Relaxed structures from a DFT study of randomly placed Ir atoms on Co sites in CoSi2 (Fm-3m); 12.1 per 100 lattice sites, or 36% of the Co sites

They can include metastable forms, forms that only their symmetry keeps from distorting, and reference structures, such as a clean host or a free molecule. Many lattices were held, and may come from another functional. Learned potentials proposed many of the starting structures, and made any amorphous part.

A periodic cell (44 Co, 25 Ir and 138 Si atoms), relaxed in PBEsol with the lattice free:
207
Lattice="5.4779 -8.2342 8.1609 -10.9346 -8.1539 -2.6536 8.2085 -8.1173 -10.7543" pbc="T T T"
Si -1.29 -15.219 -12.136
Ir -2.611 -13.653 -10.848
Co 0.079 -16.362 -10.701
Co 2.726 -13.603 -10.678
Co 5.339 -10.869 -10.672
Si 3.979 -9.428 -9.497
Si -1.308 -17.652 -9.368
Si 1.403 -17.679 -9.367
Si 1.399 -14.982 -9.358
Si -1.209 -12.266 -9.383
Si 1.31 -12.291 -9.434
Si 4.081 -12.277 -9.393
Si 6.845 -12.121 -9.391
Si 6.87 -9.558 -9.449
Si -3.896 -15.015 -9.305
Si -1.231 -15.03 -9.326
Si 4.013 -14.949 -9.337
Co 0.04 -19.02 -8.055
Ir -5.438 -13.611 -8.085
Co 8.204 -10.76 -8.061
Ir 5.463 -8.087 -8.085
Co -2.611 -16.331 -7.981
Co 2.726 -16.331 -8.003
Co 0.064 -13.64 -8.019
Ir -2.676 -10.859 -8.024
Ir 2.659 -10.835 -8.016
Ir 5.567 -13.596 -7.89
Si 3.896 -6.743 -6.753
Si 1.398 -20.304 -6.719
Si -1.248 -17.655 -6.692
Si 1.398 -17.698 -6.684
Si 4.051 -17.715 -6.662
Si -4.036 -15.052 -6.659
Si -1.224 -15.032 -6.692
Si 1.363 -15.009 -6.699
Si -1.207 -12.242 -6.67
Si 9.528 -12.081 -6.725
Si 6.784 -11.888 -6.694
Si 1.243 -9.385 -6.65
Si 4.128 -20.331 -6.601
Si 6.731 -15.286 -6.634
Si 4.097 -15.132 -6.619
Si 1.276 -12.252 -6.625
Si -4.106 -12.195 -6.588
Si -6.726 -12.144 -6.604
Si 4.149 -12.088 -6.572
Si -4.123 -9.477 -6.605
Si -1.32 -9.41 -6.607
Si 4.074 -9.429 -6.581
Si 6.913 -9.441 -6.626
Ir 7.962 -13.584 -5.484
Co 2.666 -8.09 -5.372
Co 2.724 -19.047 -5.334
Co 5.419 -16.483 -5.268
Co 0.098 -16.367 -5.318
Ir -2.625 -13.621 -5.265
Co -5.389 -10.868 -5.256
Co -0.003 -10.818 -5.301
Co 5.447 -10.709 -5.283
Co -2.781 -8.125 -5.32
Ir 2.785 -13.6 -5.23
Si 9.614 -12.232 -4.152
Si 1.388 -6.769 -4.056
Si 1.406 -20.41 -4.037
Si 4.125 -20.281 -3.981
Si 1.405 -17.757 -3.987
Si -1.185 -17.727 -3.986
Si 12.574 -15.162 -3.961
Si -4.172 -14.967 -3.95
Si -1.164 -15.021 -3.968
Si 9.226 -15.017 -3.951
Si 6.621 -12.217 -3.975
Si 1.392 -12.033 -3.957
Si -9.23 -9.515 -3.973
Si -6.737 -9.531 -3.968
Si -1.454 -9.534 -4.024
Si 1.398 -9.472 -4.041
Si 4.059 -9.401 -3.997
Si 6.849 -9.424 -4.021
Si 4.102 -6.877 -4.013
Si -4.125 -6.77 -3.977
Si -1.539 -6.734 -3.988
Si 1.33 -4.006 -3.956
Si 4.095 -17.778 -3.935
Si 6.799 -17.768 -3.94
Si 9.416 -17.766 -3.853
Si 1.433 -15.145 -3.926
Si 4.113 -15.137 -3.898
Si 6.647 -15.043 -3.928
Si -6.675 -12.184 -3.871
Si -4.082 -12.186 -3.889
Si -1.286 -12.12 -3.892
Si 4.134 -12.062 -3.909
Si -4.046 -9.514 -3.946
Si 6.92 -20.42 -3.844
Ir 10.96 -13.765 -2.823
Co 0.064 -19.138 -2.681
Ir 8.215 -10.931 -2.653
Co -5.431 -8.176 -2.656
Co 5.48 -8.142 -2.67
Co 5.496 -19.096 -2.591
Co 2.751 -16.48 -2.609
Ir -2.677 -16.342 -2.598
Co 8.025 -16.337 -2.606
Co -5.366 -13.583 -2.568
Co 5.349 -13.619 -2.629
Co -8.095 -10.892 -2.591
Co -2.712 -10.876 -2.586
Co 2.754 -10.714 -2.645
Ir -0.062 -8.1 -2.606
Co -2.821 -5.385 -2.626
Ir 2.78 -5.4 -2.582
Ir 0.172 -13.565 -2.463
Si 1.394 -20.433 -1.358
Si 12.452 -15.164 -1.429
Si 4.08 -12.148 -1.357
Si -1.183 -17.77 -1.288
Si 1.351 -17.782 -1.304
Si 4.179 -17.697 -1.301
Si 6.725 -17.651 -1.257
Si 1.393 -15.283 -1.256
Si 4.096 -15.066 -1.316
Si 6.721 -14.963 -1.272
Si 9.396 -15.009 -1.316
Si 6.723 -12.321 -1.28
Si 9.604 -12.349 -1.264
Si -6.7 -12.19 -1.31
Si 1.414 -11.908 -1.269
Si -9.478 -9.597 -1.277
Si -6.75 -9.541 -1.282
Si -4.119 -9.512 -1.309
Si 4.141 -9.457 -1.309
Si 6.713 -9.53 -1.315
Si 1.507 -9.381 -1.254
Si -4.155 -6.773 -1.327
Si -4.175 -4.1 -1.281
Si -4.081 -14.901 -1.188
Si -4.016 -12.255 -1.246
Si -1.401 -12.171 -1.19
Si -1.541 -9.461 -1.243
Si -6.751 -6.904 -1.241
Si 1.389 -6.772 -1.166
Si 4.229 -6.816 -1.239
Si -1.532 -6.704 -1.242
Si -1.49 -4.109 -1.228
Si 1.357 -4.06 -1.157
Si -1.286 -15.01 -1.109
Co 0.096 -0.265 -0.128
Ir 2.583 -13.604 -0.032
Co 8.133 -13.635 0.001
Co -5.39 -10.877 0.038
Co 5.401 -10.887 0.008
Co -2.893 -8.1 0.046
Co 0.042 -16.441 0.134
Co 5.409 -16.31 0.105
Co -2.638 -13.618 0.107
Co 2.872 -8.121 0.08
Co -0.07 -5.424 0.067
Ir -0.018 -10.671 0.281
Si 9.584 -12.316 1.254
Si -4.015 -12.203 1.322
Si 6.796 -12.244 1.266
Si -1.397 -6.852 1.287
Si 1.317 -6.846 1.28
Si 1.287 -3.995 1.328
Si -3.886 -15.088 1.376
Si 3.993 -15.065 1.422
Si -1.288 -15.004 1.447
Si 6.838 -15.013 1.37
Si -6.759 -12.158 1.371
Si 4.054 -12.158 1.353
Si 6.736 -9.581 1.368
Si -4.183 -9.545 1.429
Si -1.773 -9.503 1.392
Si 1.74 -9.52 1.432
Si 4.189 -9.525 1.426
Si 4.261 -6.835 1.361
Si -1.213 -17.751 1.541
Si 1.317 -15.071 1.52
Si -1.388 -12.324 1.532
Si 1.366 -12.233 1.59
Ir -0.027 -8.446 2.608
Ir -5.362 -13.691 2.705
Ir 8.231 -10.92 2.742
Co 5.532 -8.184 2.745
Ir 2.699 -5.425 2.661
Co -2.565 -16.404 2.775
Co 0.028 -13.645 2.811
Ir 5.398 -13.587 2.765
Co -2.799 -10.941 2.791
Co 2.822 -10.92 2.833
Si 4.136 -9.509 4.046
Si 1.257 -6.861 3.979
Si 4.116 -6.897 3.992
Si -4.006 -15.211 4.092
Si -1.223 -15.094 4.108
Si -1.338 -12.28 4.087
Si 6.865 -9.454 4.137
Si 1.376 -12.303 4.156
Si -1.444 -9.74 4.204
Si 1.362 -9.733 4.157
Si 3.998 -12.253 4.262
Ir -2.703 -13.736 5.51
Co -0.005 -10.998 5.498
Ir 2.616 -8.127 5.513
Ir 5.458 -10.795 5.666
Si 3.851 -9.619 6.974

A periodic cell (44 Co, 25 Ir and 138 Si atoms), relaxed in PBEsol with the lattice free:
207
Lattice="8.0104 8.4414 -5.2875 -10.7315 8.4345 -2.7316 0.0815 8.4342 13.3287" pbc="T T T"
Si -4.03 15.481 -6.696
Si -1.45 15.498 -6.704
Ir 0.073 11.22 -5.54
Co -2.692 14.093 -5.372
Co 5.199 11.059 -5.259
Si -6.616 10.135 -4.065
Si -3.942 10.218 -4.106
Si 3.957 12.596 -4.055
Si -1.321 12.743 -4.055
Si 4.064 7.036 -4.016
Si 3.932 9.688 -3.951
Si 6.645 9.689 -3.963
Si 1.361 9.774 -3.977
Si -1.438 9.963 -4.05
Si -6.68 12.669 -3.96
Si 1.405 12.707 -4.02
Si -3.995 12.797 -4.005
Si -1.337 15.349 -3.994
Si -4.071 15.394 -4.047
Si 1.421 15.358 -3.972
Ir -5.136 8.505 -2.938
Co -8.016 11.247 -2.662
Co 2.664 11.257 -2.712
Co -2.624 11.438 -2.734
Co 0.05 14.022 -2.712
Ir 2.58 5.623 -2.621
Ir -0.252 8.418 -2.594
Co 5.326 8.382 -2.629
Co -5.378 14.008 -2.637
Ir -2.747 16.842 -2.57
Si -6.558 7.052 -1.455
Si -1.504 6.775 -1.35
Si -3.955 7 -1.393
Si -9.398 9.82 -1.44
Si 3.975 9.846 -1.413
Si -6.596 9.933 -1.414
Si -3.914 10.014 -1.409
Si 1.326 9.954 -1.358
Si -3.983 12.67 -1.353
Si -1.276 12.717 -1.369
Si 1.381 12.699 -1.374
Si 3.947 12.743 -1.405
Si 1.329 15.407 -1.386
Si -4.052 4.108 -1.293
Si -1.542 4.066 -1.275
Si 4.144 6.947 -1.296
Si 6.59 9.758 -1.296
Si -1.349 10.164 -1.346
Si -6.671 12.603 -1.342
Si -4.039 15.243 -1.278
Si -1.272 15.326 -1.305
Si 1.312 4.157 -1.161
Si 1.129 6.916 -1.232
Si -4.044 18.346 -1.196
Si -1.411 18.282 -1.12
Co -2.555 8.53 -0.24
Co -5.26 5.67 -0.078
Ir -7.941 8.415 -0.061
Co -5.277 11.252 -0.053
Co 2.693 14.161 -0.075
Ir 2.636 8.331 -0.008
Co 0.081 11.356 -0.042
Co -2.615 13.986 0.004
Co -5.274 16.716 -0.017
Co -0.057 16.762 0.025
Ir 5.218 11.329 0.166
Ir -8.142 14.007 0.18
Co -2.806 19.764 0.195
Ir -0.246 5.496 0.287
Si -3.94 7.114 1.137
Si -3.95 9.774 1.199
Si -1.254 9.934 1.218
Si 1.374 12.766 1.24
Si -1.302 7.414 1.298
Si -9.361 9.768 1.329
Si -6.495 9.833 1.286
Si 1.315 9.966 1.292
Si -9.415 12.285 1.305
Si -6.53 12.559 1.332
Si -3.907 12.561 1.25
Si -1.29 12.631 1.3
Si 4.075 13.086 1.326
Si -1.311 15.381 1.34
Si 1.34 15.436 1.32
Si -3.859 15.455 1.265
Si 3.992 15.579 1.315
Si -3.933 18.031 1.284
Si -1.371 18.179 1.331
Si -1.408 3.734 1.379
Si 4.084 6.903 1.425
Si 4.151 9.534 1.399
Si -6.623 15.534 1.377
Si 1.219 18.082 1.41
Si -1.407 21.227 1.381
Si 1.333 3.983 1.451
Si 1.25 7.049 1.476
Si 6.711 12.773 1.488
Ir -2.461 5.632 2.457
Co -5.246 8.328 2.52
Co -2.647 11.121 2.531
Ir 2.968 11.303 2.518
Ir -5.131 19.747 2.469
Co 0.043 14.019 2.62
Co -0.013 2.57 2.729
Co 0.059 8.637 2.654
Co 5.413 14.29 2.681
Co -2.613 16.827 2.661
Co 2.624 16.828 2.694
Co -2.629 22.707 2.683
Ir -7.897 11.158 2.833
Ir -5.185 14.11 2.777
Ir -0.166 19.694 2.861
Si -3.964 9.699 3.838
Si -1.356 12.617 3.807
Si -3.956 7.033 3.925
Si -1.263 7.221 3.949
Si -6.67 9.401 3.903
Si -1.386 9.839 3.938
Si -3.961 12.329 3.864
Si 1.459 12.768 3.938
Si -1.291 15.378 3.916
Si -6.68 18.454 3.911
Si -1.283 4.051 3.955
Si 1.367 7.367 4.029
Si 4.16 9.71 3.996
Si 1.493 9.898 3.954
Si 4.126 12.916 3.991
Si 6.789 13.042 4.014
Si 1.342 15.382 3.996
Si 4.009 15.547 4.026
Si -6.753 15.559 4.026
Si -3.977 15.757 4.017
Si 1.255 18.014 4.048
Si 3.943 18.215 4.021
Si -3.861 18.344 3.992
Si -3.869 21.224 3.995
Si -9.386 12.623 4.131
Si -6.736 12.846 4.06
Si 6.678 15.584 4.107
Si -1.347 18.002 4.103
Si -1.362 21.404 4.063
Ir 0.158 5.593 5.212
Ir -5.545 11.072 5.195
Ir -2.86 13.986 5.217
Co -2.684 8.452 5.263
Ir 0.034 11.311 5.285
Co -8.053 14.076 5.335
Co 2.74 14.106 5.329
Co -2.466 19.696 5.256
Co 0.045 22.695 5.321
Co 2.787 8.54 5.361
Co -0.062 16.634 5.377
Co 5.305 16.899 5.379
Ir -5.419 17.021 5.505
Ir 2.428 19.601 5.503
Si -1.352 7.105 6.571
Si -1.463 9.878 6.615
Si 1.543 9.99 6.647
Si 4.122 12.806 6.641
Si -6.624 15.204 6.627
Si -9.3 15.489 6.623
Si -6.604 18.783 6.6
Si -3.881 21.195 6.567
Si -1.287 21.265 6.592
Si 1.504 7.062 6.658
Si -4.044 9.752 6.656
Si -4.114 12.472 6.684
Si -6.764 12.63 6.663
Si -1.43 12.632 6.718
Si 1.404 12.783 6.66
Si 1.35 15.337 6.682
Si -1.426 15.427 6.717
Si 4.06 15.454 6.692
Si 6.719 15.58 6.694
Si 1.31 17.843 6.703
Si -1.373 18.079 6.65
Si -3.882 18.513 6.695
Si 1.365 21.428 6.674
Si -4.048 15.442 6.781
Si 3.989 18.124 6.767
Ir -7.699 17.017 7.807
Co 2.796 11.469 7.914
Co -5.206 19.948 7.93
Ir 0.085 8.526 7.959
Co -2.784 11.185 7.979
Co -5.341 13.896 7.962
Co -0.094 14.04 7.964
Co 5.499 14.12 7.983
Co 2.677 16.721 8.072
Co -2.788 16.877 8.123
Si 1.543 10.024 9.217
Si -1.399 12.601 9.25
Si 1.321 12.69 9.199
Si -6.579 15.379 9.245
Si -1.485 9.857 9.325
Si -4.054 12.52 9.327
Si -6.717 12.779 9.345
Si 4.171 12.795 9.265
Si -3.934 15.146 9.252
Si -1.422 15.31 9.311
Si 1.248 15.425 9.267
Si -9.273 15.603 9.264
Ir 0.037 11.211 10.677
Co -2.698 13.862 10.655
Si -1.359 9.736 12.037
Si 1.493 9.826 12.069
Co 0.096 8.447 13.304

A periodic cell (44 Co, 25 Ir and 138 Si atoms), relaxed in PBEsol with the lattice free:
207
Lattice="10.9588 -2.7835 8.0776 2.7233 13.6642 -0.063 -5.4798 2.6771 13.4281" pbc="T T T"
Si 1.372 4.133 1.298
Si 1.341 6.74 1.358
Si 1.406 9.494 1.431
Si 1.415 1.474 1.462
Si 4.095 12.298 1.478
Co 2.795 5.426 2.598
Co 2.715 0.033 2.77
Co 0.036 2.923 2.775
Co 2.788 10.878 2.772
Si 4.13 4.033 3.91
Si 1.425 6.772 3.906
Si 4.113 6.807 3.885
Si 6.752 6.857 3.894
Si 6.789 9.595 3.946
Si 4.156 1.359 4.004
Si -1.281 1.51 4.012
Si 1.449 1.469 4.037
Si 1.652 4.03 3.97
Si 1.32 9.581 3.999
Si 4.22 9.578 3.988
Si 4.137 12.288 4.038
Si 6.84 12.331 3.991
Si 1.461 12.202 4.081
Co 5.512 0.073 5.349
Ir 0.05 5.23 5.29
Ir 8.204 8.124 5.335
Co 0.006 10.943 5.347
Co 5.513 10.944 5.332
Co 2.904 2.706 5.374
Co 8.214 2.727 5.364
Ir 5.482 5.416 5.389
Ir 2.761 8.206 5.391
Ir 2.731 13.829 5.523
Si 6.924 12.324 6.559
Si -1.777 1.297 6.729
Si 1.774 1.316 6.738
Si 4.277 1.395 6.725
Si 6.87 1.452 6.712
Si 9.556 1.454 6.74
Si -1.517 3.998 6.687
Si 1.568 4.004 6.727
Si 9.584 4.057 6.707
Si 9.649 6.626 6.73
Si -1.338 6.652 6.743
Si 6.735 9.531 6.693
Si 1.357 9.674 6.704
Si 1.155 12.337 6.709
Si 4.343 12.33 6.699
Si 9.473 -1.303 6.849
Si 6.886 -1.051 6.754
Si 4.115 4.021 6.82
Si 6.94 4.039 6.776
Si 1.438 6.674 6.752
Si 9.731 9.207 6.825
Si 4.202 9.623 6.754
Si 4.115 6.799 6.86
Si 6.847 6.797 6.858
Ir -0.033 2.478 7.886
Ir 8.4 10.901 7.906
Co -0.269 13.607 8.017
Co 3.034 -0.04 8.078
Co 8.252 0.183 8.114
Co 5.536 2.743 8.103
Co 10.948 2.724 8.052
Co 2.749 5.393 8.111
Co 8.24 5.418 8.075
Co 11.036 7.922 8.074
Ir 0.02 8.147 8.077
Co 5.47 8.196 8.097
Ir 13.557 10.905 8.192
Ir 2.75 11.149 8.154
Si 1.56 1.234 9.307
Si 0.976 12.259 9.346
Si 4.513 12.262 9.338
Si 7.034 -1.28 9.364
Si -1.594 1.269 9.371
Si 4.275 1.329 9.395
Si 6.927 1.494 9.405
Si 9.611 1.5 9.438
Si -1.387 4.005 9.42
Si 1.287 4.094 9.362
Si 4.202 4.144 9.38
Si 9.613 4.097 9.381
Si 6.837 4.161 9.394
Si -1.436 6.699 9.441
Si 9.628 6.687 9.397
Si 4.079 6.831 9.395
Si 6.865 6.799 9.377
Si 12.395 9.162 9.382
Si 9.678 9.314 9.361
Si -1.53 9.531 9.394
Si 4.142 9.494 9.429
Si 6.934 9.451 9.366
Si -1.549 12.214 9.361
Si 6.993 12.243 9.398
Si 9.64 -1.044 9.457
Si 1.414 6.69 9.462
Si 1.379 9.58 9.479
Ir 2.754 13.469 10.479
Ir 11.183 10.842 10.575
Co -2.782 2.665 10.724
Co 8.181 2.865 10.735
Co -0.069 5.372 10.723
Co 11.016 5.375 10.739
Co 5.458 5.53 10.705
Co -2.788 8.091 10.702
Co 8.29 8.092 10.666
Co 2.703 8.174 10.714
Co -0.155 10.842 10.683
Co 5.634 10.818 10.657
Ir 2.752 2.72 10.762
Ir 5.687 -0.035 10.983
Si 4.221 9.445 11.949
Si 4.239 12.149 11.939
Si 1.241 12.154 11.94
Si -1.454 12.281 11.913
Si -1.356 1.381 12
Si 9.391 1.362 11.961
Si 9.701 4.025 11.986
Si 6.749 4.203 12.003
Si -1.435 6.723 12.05
Si 1.301 6.788 12.009
Si 4.013 6.796 12.017
Si 6.87 6.83 11.986
Si 9.707 6.807 11.995
Si -1.376 9.372 11.969
Si 1.206 9.432 11.979
Si 6.863 9.382 11.988
Si 9.536 11.846 12.045
Si -1.484 15.025 11.951
Si 1.263 1.313 12.112
Si 6.79 1.763 12.141
Si -4.052 4.007 12.124
Si -1.429 4.04 12.083
Si 1.223 4.083 12.105
Si 4.132 4.23 12.099
Si -4.081 6.816 12.134
Si 9.592 9.353 12.053
Si 6.894 12.06 12.073
Si 4.213 1.497 12.229
Ir 7.868 -0.048 13.293
Co 2.61 5.447 13.33
Co -0.071 8.083 13.34
Co 5.472 8.079 13.302
Ir 2.728 10.827 13.307
Co -0.079 2.664 13.396
Co -2.773 5.393 13.436
Ir 8.333 5.404 13.403
Co 8.172 10.635 13.353
Ir -2.738 10.822 13.362
Ir 5.528 13.61 13.438
Ir -0.027 13.663 13.353
Co 5.448 2.994 13.548
Si 1.216 6.693 14.647
Si 4.088 6.742 14.552
Si 1.257 4.052 14.697
Si 3.78 4.087 14.707
Si -1.381 6.735 14.707
Si 6.821 6.844 14.695
Si -1.319 9.42 14.748
Si 4.216 9.44 14.673
Si 6.793 9.382 14.723
Si 1.216 9.47 14.676
Si 6.796 11.939 14.682
Si 9.367 12.031 14.709
Si 1.234 1.357 14.802
Si 6.72 1.478 14.805
Si 4.056 1.604 14.788
Si 7.062 3.936 14.831
Si -1.431 4.016 14.756
Si 9.614 6.89 14.8
Si 9.485 9.401 14.756
Si -1.384 12.238 14.834
Si 1.345 12.234 14.798
Si 4.062 12.215 14.809
Si 1.357 15.062 14.8
Ir 5.449 5.276 15.974
Co -0.043 5.363 16.041
Ir 2.709 8.066 16.018
Co -0.021 10.865 16.042
Ir 5.29 -0.054 16.068
Co 8.268 2.547 16.144
Co 2.564 2.728 16.089
Co 8.125 8.086 16.106
Co 5.448 10.774 16.053
Co 2.68 13.617 16.07
Si 4.056 12.178 17.272
Si 6.924 1.224 17.447
Si 1.253 1.371 17.409
Si 3.859 1.354 17.428
Si 3.931 4.008 17.438
Si 6.949 3.953 17.439
Si 1.32 4.086 17.442
Si 1.348 6.618 17.412
Si 4.211 9.405 17.41
Si 6.787 9.437 17.412
Si 6.715 12.101 17.442
Si 4.108 6.699 17.498
Si 6.851 6.705 17.454
Si 9.469 12.2 17.456
Co 5.478 8.025 18.747
Co 8.118 10.854 18.742
Ir 5.44 2.598 18.802
Ir 5.277 13.563 18.876
Si 6.774 6.634 20.048
Si 6.805 9.422 20.007
Si 6.8 12.048 20.154
